Computed values

crystal; method; remark; energy of substitutional Ga above the most favourable Ga configuration there [eV]; energy of the Ga_Cu–V_Cu pair relative to the most stable Ga state there [eV]; energy penalty for Ga as an interstitial or interstitialcy relative to its most stable state there [eV]
Ga diffusion along the Σ11 symmetric tilt grain boundary of fcc Cu with boundary plane (113) and tilt axis [1-10]; RPBE; the same calculation in r2SCAN missed its lab check; 0.00; 0.75; 1.78